DFT results

r2SCAN+rVV10 gives monoclinic Ga3 Se4 in Cc a volume of 25.1 Å^3/atom. r2SCAN, with a whole hole predicts that tetragonal Co1 Cu1 Se2 in P-42m (element: Cu, hole: whole) has a X-ray absorption cross section at the first maximum of the copper K edge in the full-core-hole approximation of 0.032 Mb. DFT-r2SCAN gives Ti4In3B2 in Pm (remark: the magnetic order is undecided) a max. atomic moment of 0.93 μB, a saturation magnetization of 0.03 T and a spin polarization ratio at the Fermi energy (absolute value) of 6 %. DFT-r2SCAN gives cubic Fe5 Nb4 Sb4 in P-43m a volume of 16.6 Å^3/atom. r2SCAN+rVV10 predicts that orthorhombic Fe2 Pd1 S4 in Cmmm has a volume of 17.3 Å^3/atom. DFT-r2SCAN gives monoclinic Ga1 O4 Sc2 in P2₁/c a volume of 12.9 Å^3/atom. DFT-r2SCAN gives ScAgC in Ama2 a volume of 14.6 Å^3/atom. r2SCAN+U+rVV10 gives monoclinic Cr2 O5 Sn1 in C2/c a D_calc of 5.83 g/cm³ and an energy relative to the most stable decomposition products of 77 meV/atom. the RPA on the volume (on r2SCAN's orbitals) gives monoclinic B10 H8 Mg1 in C2/c a RPA equilibrium volume of 13.66 Å^3/atom. DFT-r2SCAN predicts that monoclinic Li1 Na2 Nb2 O6 in C2/m has a magnetic moment of 0.00 Bohr magnetons per atom. a photovoltaic cell's simulation (drift-diffusion from r2SCAN and HSE06, with an input set by hand) gives CuInSiSe4 in I-4 (light: 638, lifetime: 1, gap: HSE06, bands: semilocal, shift: -0.3) (remark: with an input set by hand) an optical-to-electrical conversion efficiency under 638 nm laser irradiation of 51.2 %, an open-circuit photovoltage under laser excitation at 638 nm of 1.33 V, an Isc per watt of incident laser power at 638 nm of 495 mA/W and a FF under 638 nm laser irradiation of 77 %. r2SCAN+rVV10 gives triclinic In1 Mn2 Te5 Ti1 in P1 a magnetic moment of 0.03 Bohr magnetons per atom. DFT-r2SCAN predicts that ScSi3 in I4/mmm has a volume of 18.0 Å^3/atom. DFT-r2SCAN predicts that trigonal Lu2 Mn2 Na1 S10 Sc2 Tl3 in P3m1 has a volume of 22.9 Å^3/atom. DFT-r2SCAN predicts that rhombohedral Sn1 V6 Zn1 in R-3m has a max. atomic moment of 1.96 μB and a saturation magnetization of 0.00 T. DFT-r2SCAN predicts that monoclinic Ga1 Mo3 N5 in Cm (remark: the magnetic order is undecided) has a magnetic moment of 0.02 Bohr magnetons per atom. DFT-HSE06 predicts that hexagonal Al3 B1 C3 in P6₃/mmc has a calculated band-gap energy of 2.63 eV. DFT-r2SCAN predicts that tetragonal Fe2 Ge2 Lu1 in I4/mmm has a bulk modulus B of 117 GPa. DFT-HSE06 predicts that RbKAgO(NO3) in Pca21 has a calculated smallest valence-to-conduction band separation at the same k-point of 2.21 eV. DFT-r2SCAN predicts that orthorhombic C1 N4 Zr2 in Immm has a D_calc of 3.92 g/cm³, an energy relative to the most stable decomposition products of 21 meV/atom and a crystal binding energy relative to isolated atoms of 6.71 eV per atom. DFT-r2SCAN gives monoclinic Ge1 Nb1 O4 in C2/m a D_calc of 6.04 g/cm³, an energy relative to the most stable decomposition products of 59 meV/atom and a crystal binding energy relative to isolated atoms of 5.92 eV per atom. r2SCAN+rVV10 predicts that orthorhombic Ir1 Ru1 Se6 Ta1 in Pnma has a magnetic moment of 0.00 Bohr magnetons per atom. G0W0@r2SCAN, before the exciton predicts that ThNI in Pnma has a calculated G0W0 band gap without excitonic effects of 4.26 eV. DFT-r2SCAN gives Cr5Ge in P4/mmm a max. atomic moment of 2.59 μB, a saturation magnetization of 0.30 T and a spin polarization ratio at the Fermi energy (absolute value) of 75 %.